First-principles data

- CsCl-type LuPd (space group Pm-3m): DFT (r2SCAN) mean net atomic charge of Lu from Bader analysis 1.59 e, mean net atomic charge of Pd from Bader analysis -1.59 e
- KUVCl6 (space group P-31c): r²SCAN+U+rVV10 mean net atomic charge of K from Bader analysis 0.87 e, mean net atomic charge of U from Bader analysis 2.12 e, mean net atomic charge of V from Bader analysis 1.45 e, mean net atomic charge of Cl from Bader analysis -0.74 e
- NiRh3Zn6 (space group P21/m): DFT (r2SCAN) mean net atomic charge of Ni from Bader analysis -0.22 e, mean net atomic charge of Rh from Bader analysis -0.57 e, mean net atomic charge of Zn from Bader analysis 0.32 e
- LaMgZr2 (space group P4mm): DFT (r2SCAN) mean net atomic charge of La from Bader analysis 0.18 e, mean net atomic charge of Mg from Bader analysis 0.47 e, mean net atomic charge of Zr from Bader analysis -0.25 e
- FeNi2Pt (space group P4/mmm): DFT (r2SCAN) mean net atomic charge of Fe from Bader analysis 0.75 e, mean net atomic charge of Ni from Bader analysis 0.08 e, mean net atomic charge of Pt from Bader analysis -0.91 e
- Ti3VS4 (space group P2/m): DFT (r2SCAN) mean net atomic charge of Ti from Bader analysis 1.48 e, mean net atomic charge of V from Bader analysis 1.27 e, mean net atomic charge of S from Bader analysis -1.42 e
- Sc3CoGa2 (space group Pnma): DFT (r2SCAN) mean net atomic charge of Sc from Bader analysis 1.44 e, mean net atomic charge of Co from Bader analysis -1.23 e, mean net atomic charge of Ga from Bader analysis -1.55 e
- Ag4SiO4 (space group P42/n): DFT (r2SCAN) mean net atomic charge of Ag from Bader analysis 0.58 e, mean net atomic charge of Si from Bader analysis 3.30 e, mean net atomic charge of O from Bader analysis -1.41 e
- TiTaMo6 (space group P4/mmm): DFT (r2SCAN) mean net atomic charge of Ti from Bader analysis 1.17 e, mean net atomic charge of Ta from Bader analysis 0.57 e, mean net atomic charge of Mo from Bader analysis -0.29 e
- TaRu2Pt (space group P4/mmm): DFT (r2SCAN) mean net atomic charge of Ta from Bader analysis 1.58 e, mean net atomic charge of Ru from Bader analysis -0.28 e, mean net atomic charge of Pt from Bader analysis -1.02 e
- MgPtGa6 (space group C2/m): DFT (r2SCAN) mean net atomic charge of Mg from Bader analysis 1.58 e, mean net atomic charge of Pt from Bader analysis -1.61 e, mean net atomic charge of Ga from Bader analysis 0.01 e
- Zr2Mn3Ru (space group P63/mmc): DFT (r2SCAN) mean net atomic charge of Zr from Bader analysis 1.31 e, mean net atomic charge of Mn from Bader analysis -0.31 e, mean net atomic charge of Ru from Bader analysis -1.70 e
- A-type Nd2O3: DFT (r2SCAN) mean net atomic charge of Nd from Bader analysis 2.15 e, mean net atomic charge of O from Bader analysis -1.43 e
- CsOsF6 (space group R-3m): DFT (r2SCAN) mean net atomic charge of Cs from Bader analysis 0.97 e, mean net atomic charge of Os from Bader analysis 2.76 e, mean net atomic charge of F from Bader analysis -0.62 e
- Cs2NaYCl6 (space group Fm-3m): r²SCAN+rVV10 mean net atomic charge of Cs from Bader analysis 0.88 e, mean net atomic charge of Na from Bader analysis 0.88 e, mean net atomic charge of Y from Bader analysis 2.17 e, mean net atomic charge of Cl from Bader analysis -0.80 e
- TiMn2Ir3 (space group Cmmm): DFT (r2SCAN) mean net atomic charge of Ti from Bader analysis 1.63 e, mean net atomic charge of Mn from Bader analysis 0.93 e, mean net atomic charge of Ir from Bader analysis -1.16 e
- C14H12ClIN2O4 (space group P-1): r²SCAN+rVV10 mean net atomic charge of C from Bader analysis 0.39 e, mean net atomic charge of H from Bader analysis 0.07 e, mean net atomic charge of O from Bader analysis -1.18 e, mean net atomic charge of N from Bader analysis -0.77 e, mean net atomic charge of I from Bader analysis 0.26 e, mean net atomic charge of Cl from Bader analysis -0.24 e
- CaPd3 (space group Pm-3m): DFT (r2SCAN) mean net atomic charge of Ca from Bader analysis 1.34 e, mean net atomic charge of Pd from Bader analysis -0.45 e
- PdAu6Zn8 (space group R-3): DFT (r2SCAN) mean net atomic charge of Pd from Bader analysis -0.16 e, mean net atomic charge of Au from Bader analysis -0.73 e, mean net atomic charge of Zn from Bader analysis 0.57 e
- Li4Tl3Sn (space group I4/mmm): DFT (r2SCAN) mean net atomic charge of Li from Bader analysis 0.87 e, mean net atomic charge of Tl from Bader analysis -0.77 e, mean net atomic charge of Sn from Bader analysis -1.15 e
- Hf2InN (space group R-3m): DFT (r2SCAN) mean net atomic charge of Hf from Bader analysis 1.47 e, mean net atomic charge of In from Bader analysis -0.91 e, mean net atomic charge of N from Bader analysis -2.02 e
- Gd3Mg3CuAl2 (space group P-62m): DFT (r2SCAN) mean net atomic charge of Gd from Bader analysis 1.24 e, mean net atomic charge of Mg from Bader analysis 1.26 e, mean net atomic charge of Cu from Bader analysis -2.86 e, mean net atomic charge of Al from Bader analysis -2.32 e
- AgZnSb (space group Aem2): DFT (r2SCAN) mean net atomic charge of Ag from Bader analysis -0.02 e, mean net atomic charge of Zn from Bader analysis 0.32 e, mean net atomic charge of Sb from Bader analysis -0.30 e
- Hf7N8 (space group P-1): DFT (r2SCAN) mean net atomic charge of Hf from Bader analysis 2.18 e, mean net atomic charge of N from Bader analysis -1.91 e
- ordered Rb2Sn0.5Si0.5Se3 (space group P1): r²SCAN+rVV10 mean net atomic charge of Rb from Bader analysis 0.82 e, mean net atomic charge of Sn from Bader analysis 1.25 e, mean net atomic charge of Si from Bader analysis 2.20 e, mean net atomic charge of Se from Bader analysis -1.12 e
- ordered Cs0.5K1.5NaBi (space group P3m1): r²SCAN+rVV10 mean net atomic charge of Cs from Bader analysis 0.59 e, mean net atomic charge of K from Bader analysis 0.71 e, mean net atomic charge of Na from Bader analysis 0.74 e, mean net atomic charge of Bi from Bader analysis -2.10 e
- Ca4SnBiH (space group Cmcm): r²SCAN+rVV10 mean net atomic charge of Ca from Bader analysis 1.35 e, mean net atomic charge of Sn from Bader analysis -2.49 e, mean net atomic charge of Bi from Bader analysis -2.09 e, mean net atomic charge of H from Bader analysis -0.84 e
- C14H12F2N2O3 (space group P-1): r²SCAN+rVV10 mean net atomic charge of C from Bader analysis 0.36 e, mean net atomic charge of H from Bader analysis 0.23 e, mean net atomic charge of O from Bader analysis -1.25 e, mean net atomic charge of N from Bader analysis -1.29 e, mean net atomic charge of F from Bader analysis -0.69 e
- Ti4Sn2C (space group I4/mmm): DFT (r2SCAN) mean net atomic charge of Ti from Bader analysis 1.28 e, mean net atomic charge of Sn from Bader analysis -1.45 e, mean net atomic charge of C from Bader analysis -2.20 e
- Ir2Zn3Al8 (space group Cmmm): DFT (r2SCAN) mean net atomic charge of Ir from Bader analysis -4.73 e, mean net atomic charge of Zn from Bader analysis -1.11 e, mean net atomic charge of Al from Bader analysis 1.60 e
- Mo2Rh9Pd (space group P4/mmm): DFT (r2SCAN) mean net atomic charge of Mo from Bader analysis 1.06 e, mean net atomic charge of Rh from Bader analysis -0.22 e, mean net atomic charge of Pd from Bader analysis -0.13 e
- Ni2FeAl (space group I4/mmm): DFT (r2SCAN) mean net atomic charge of Ni from Bader analysis -1.07 e, mean net atomic charge of Fe from Bader analysis 0.32 e, mean net atomic charge of Al from Bader analysis 1.82 e